Simulation summary

| formula | symmetry | case | method | remark | result |
|---|---|---|---|---|---|
| non-crystalline InGaZnO<sub>4</sub> formed by cooling at 270 kelvin per picosecond | - | In atom (bonded to 6 O at 2.08 to 2.45 Å), defect-free, quenched sample 5 | LAK on r2SCAN geometries | such values missed their lab check, which had only other elements; a learned potential made the glass | ¹¹⁵In quadrupolar coupling constant C_Q -262 MHz |
| clean Si(001)-(2×1) with a subsurface Sb atom under the reaction site | - | reaction SiH2Cl2(g) → SiHCl2* + H* (dissociative adsorption) at the two atoms of one dimer (bare Si and bare Si), 2.36 nm² cell | transition-state theory on r2SCAN+rVV10 | this method missed its lab check on barriers | log10 of the rate coefficient in s⁻¹ for crossing the barrier out of the adsorbed state at 800 °C 11.0; log10 of the rate coefficient in s⁻¹ for crossing the barrier out of the adsorbed state at 1000 °C 11.2 |
| amorphous mixed oxide of indium, gallium and zinc in the atomic proportions 3:1:2 | - | O atom (bonded to 3 In and 1 Zn; to 2 In and 2 Zn without the defect; 3.19 Å from the defect) at interstitial H (charge -1; as a hydroxyl; nearest metals Zn at 2.4 Å, Zn at 2.4 Å, In at 2.6 Å, In at 2.7 Å and In at 2.9 Å) | LAK on r2SCAN geometries | such values missed their lab check; a learned potential made the glass; the structure isn't a minimum in HSE06; it may ionize in a larger cell; metals trap two of the electrons, and in HSE06 such forms are almost never as stable as charge +1; includes a lasting rearrangement of the glass | nuclear quadrupole coupling constant C_Q of ¹⁷O 2.05 MHz |
| monoclinic gallia | - | oxygen–gallium divacancy (V<sub>O</sub>–V<sub>Ga</sub>), charge -1, on the Ga site with 4 O at 1.84 to 1.87 Å, the Ga site with 4 O at 1.84 to 1.87 Å, the O site with 3 Ga at 1.84 to 1.94 Å and the Ga site with 4 O at 1.84 to 1.87 Å, atom: Ga with 6 O at 1.88 to 2.19 Å, part of the defect | HSE06 ΔSCF on r2SCAN geometries | such values missed their lab check, which had only other elements | ΔE<sub>B</sub>(Ga 2p) relative to the perfect-crystal Ga site average -0.94 eV |
| hafnium dioxide (HfO<sub>2</sub>) | Pca2<sub>1</sub> | Al replacing Hf (Al<sub>Hf</sub>), charge +1, spin 1, about C1 symmetry, nucleus: Al with 6 O at 1.92 to 2.02 Å, part of the defect, 1.96 Å from the atom with the most spin | PBEsol on HSE06 geometries | a lower, rearranged state exists; the electron may be partly the host's own | aluminum-27 nuclear quadrupole coupling eQV_zz/h 5.78 MHz; Voronoi atomic spin population ρ -0.011 electrons |
| otherwise clean GaN(10-10), with one Al atom in the nearest like top site that isn't bonded to the site | - | reaction CH3* + H* → CH4(g) (recombinative desorption) at two bonded surface atoms (Ga-CH3 and N-H), 1.32 nm² cell | ωB97M-V//r2SCAN+rVV10 | r2SCAN+rVV10 missed its lab check on barriers | barrier height 2.61 eV; E<sub>a</sub>,rev (from adsorbed products) 1.14 eV |
| Ni2Al3 | P-3m1 | H trapped at a vacancy of Al, the lowest of the inequivalent Al sites, H next to 1 Ni, including the vacancy's formation, H taken from H2 gas, removed Al referred to the pure element | PBEsol on rescaled r2SCAN geometries | not checked against measurements | heat of solution without zero-point correction 2.57 eV; E<sub>sol</sub> incl. r2SCAN ZPE 2.59 eV |
| gas-phase reaction CH2CHI → CH2CH + I | - | - | a collision-limit estimate on ωB97M(2)//PBE0-D3(BJ) with Lindemann falloff | not checked against measurements | upper-limit log10 k (k in s⁻¹) at 300 °C with 100 Pa of N<sub>2</sub> as bath gas -10.6 |
| hydrolysis of the Si–O bond in the SiO<sub>2</sub> cluster model Si(OSiH<sub>3</sub>)<sub>3</sub>-OSiH<sub>3</sub> by H2O in aqueous solution | - | 3 further explicit waters, in pure water, associative path | PBE0-D3(BJ)/SMD//B3LYP-D4 | this method missed its lab check; in ωB97M-V/SMD it lies below a neighboring minimum, so is no barrier from that side | G(TS1) − G(separated reactants) for Si–O formation at 25 °C 65.2 kJ/mol; ΔG(separated reactants → TS2) at 25 °C (H transfer) 80.7 kJ/mol; ΔG(TS3, Si–O cleavage + H transfer) vs. separated reactants at 25 °C 78.3 kJ/mol |
| α-Al<sub>2</sub>O<sub>3</sub> (surface orientation (0001), no adsorbates) | - | ordered monolayer of the thiol C8H18S (R-SH → RS* + H*, R = octyl, H* on a surface anion), 5.11 molecules per nm², 1 per cell | r2SCAN+rVV10 on rev-vdW-DF2 geometries | not checked against measurements | per-molecule reaction energy ΔE<sub>r</sub> (from the uncoated surface and gaseous reactant, ΔE<sub>r</sub> < 0 favorable) -2.10 eV |
| alpha-quartz SiO2 | P3221 | C on Si's site, charge -1, spin 1/2, about C1 symmetry, nucleus: Si with 4 O at 1.61 to 1.63 Å, 2.65 Å from the atom with the most spin | r2SCAN on HSE06 geometries | this charge is never the stable one | Voronoi atomic spin population ρ 0.004 electrons |
| wurtzite GaN with Li on 4.17% of the cation sites and Ti on 8.33% of the cation sites | - | stress-free, one quasi-random Ga42Ti4Li2N48 cell, single domain | LDA | not checked against measurements | stress-form piezoelectric constant (e33) 0.87 C m⁻²; stress-form piezoelectric constant (e31) -0.43 C m⁻²; stress-form piezoelectric constant (e15) -0.28 C m⁻²; effective thin-film piezoelectric coefficient e<sub>31</sub>,f -0.69 C m⁻² |
| the gas-phase dissociative ionization e⁻ + Mo(vinyl)F5 → Mo(vinyl)F4⁺ + F + 2 e⁻ | - | - | r2SCAN-D4//ωB97X-D3(BJ) | not checked against measurements | thermochemical onset at 0 K 12.31 eV |
| gold (Au) | Fm-3m | freestanding 0.62-nm-thick (100)-oriented thin film, 3 atomic layers, 300 K, current along [011] | RPBE on rescaled r2SCAN geometries | not checked against measurements | width-normalised Sharvin conductance G<sub>Sh</sub>/W 7.44 G₀/nm; conductance per unit cross-section in the ballistic limit 0.915 ×10¹⁵ S/m²; ballistic conductance per unit area relative to bulk 1.05; conductivity relative to bulk at the same constant relaxation time 1.08 |
| dihafnium sulfide (Hf<sub>2</sub>S) | P6<sub>3</sub>/mmc | r2SCAN structure | r2SCAN with spin–orbit coupling | - | Fermi velocity averaged over the Fermi surface 4.22 ×10⁵ m/s |
| amorphous Si3N4 with 4.3 NH2 and 4.3 NH per nm², carrying the product of Mo(CO)6 → Mo(CO)5* + CO | - | reaction Mo(CO)5* + H2 → Mo(CO)5(H2) (which leaves the surface), 1.16 nm² cell, gas at 10 Pa | transition-state theory on HSE06-D3(BJ)//r2SCAN+rVV10 | not checked against measurements; its edge-sharing tetrahedra may be unusually reactive; one patch of a glass that a learned potential made; the slab has a lower form | Arrhenius activation energy for reaction from the adsorbed state (250 °C) 1.02 eV; log10[k(250 °C)/s⁻¹] for the adsorbed precursor state reacting 1.9; log10 of the reverse rate constant in s⁻¹ at 250 °C 9.3; k<sub>B</sub> T² d ln k<sub>des</sub>/dT for the gaseous product at 250 °C 0.67 eV; common logarithm of k<sub>des</sub> in s⁻¹ for the volatile product at 250 °C 11.8; decadic logarithm of the reaction probability per incident molecule at 250 °C -10.7 |
| CuAl | C2/m | 0.2 at.% excess Cu, cell with β = 125° | PBEsol + transition-state theory with r2SCAN vibrations | the same calculation in r2SCAN missed its lab check on diffusion in compounds; leaves out a mechanism that could be faster; a lower path may exist | diffusion activation energy Q of Al in the c direction at 300 °C (net atomic transport, not tracer) 1.74 eV; log10 of the mass-transport (non-tracer) diffusion coefficient of Al along the c axis in cm²/s at 100 °C -25.4; log10 of the mass-transport (non-tracer) diffusion coefficient of Al along the c axis in cm²/s at 300 °C -17.3; log10 of the mass-transport (non-tracer) diffusion coefficient of Al along the c axis in cm²/s at 400 °C -15.0 |
| gas-phase reaction Ru(dmpd)2 → Ru(dmpd) + dmpd | - | dmpd: 2,4-dimethylpentadienyl | a collision-limit estimate on ωB97M(2)//PBE0-D3(BJ) with Lindemann falloff | not checked against measurements; far from the other functionals | upper-limit log10 k (k in s⁻¹) at 300 °C with 100 Pa of N<sub>2</sub> as bath gas -23.8 |
| a single Mn adatom on graphene | - | - | transition-state theory on rev-vdW-DF2 | the same calculation in r2SCAN+rVV10 missed its lab check on barriers; the prefactor is assumed, and may be tenfold off; only a scale, as the barrier is under 3 kT | rate constant k<sub>hop</sub>(25 °C) per path, easiest direction 1.3e+12 s⁻¹; rate constant k<sub>hop</sub>(100 °C) per path, easiest direction 2.2e+12 s⁻¹; rate constant k<sub>hop</sub>(250 °C) per path, easiest direction 4.5e+12 s⁻¹; rate constant k<sub>hop</sub>(400 °C) per path, easiest direction 7e+12 s⁻¹ |
| the reaction MoOCl* → MoO* + Cl* on Mo(321) | - | - | optB88-vdW//rev-vdW-DF2 | the same calculation in rev-vdW-DF2 missed its lab check | activation energy (E<sub>a</sub>) relative to the adsorbed reactant state 0.13 eV |
| Ir(CF<sub>3</sub>C(O)CC(CF<sub>3</sub>)O)(CO)<sub>2</sub>/Ir(111) | - | - | optB88-vdW//rev-vdW-DF2 | the same calculation in rev-vdW-DF2 missed its lab check | ΔE<sub>f</sub> (vs. Ir(s), CH<sub>4</sub>(g), H<sub>2</sub>O(g), HF(g), H<sub>2</sub>(g)) 11.24 eV |
| the gas-phase dissociative electron attachment e⁻ + NHtBu → tBu⁻ + NH | - | parent molecule: tert-butylaminyl radical | ωB97M-V//ωB97X-D3(BJ) | not checked against measurements | thermochemical onset at 0 K 3.43 eV |
| clean Ge(001)-2×1 | - | reaction GaCl3(g) → GaCl2* + Cl* (dissociative adsorption; the two halves go to opposite ends of two neighbouring dimers) at whichever two nearby dimer atoms give the lowest path (bare Ge and bare Ge), 2.56 nm² cell | HSE06-D3(BJ)//r2SCAN+rVV10 | r2SCAN+rVV10 missed its lab check on barriers; a higher saddle may lie on the way; a lower path may exist; other bonds change too | reverse activation energy 0.70 eV |
| H loss from adsorbed Mo(NH<sub>2</sub>)Cl<sub>3</sub> to give Mo(NH)Cl<sub>3</sub>* and H* on β-Mo<sub>2</sub>N(001) with Mo/N termination | - | - | RPBE//rev-vdW-DF2 | this method puts whole depositions too far uphill; the program warned about an electronic state | reaction energy with each species adsorbed separately 0.11 eV |